Computed values

Ta2TiHfGe2 (space group No. 107), Nb_Ta center, site fraction 1/10 by DFT-r2SCAN -> density of states N(E) averaged over approximately EF ± 0.4 eV 0.494 states/eV per atom
Pt4YCa3 (space group No. 139) by vdW-DF3-opt1 -> density of states N(E) averaged over approximately EF ± 0.4 eV 0.309 states/eV per atom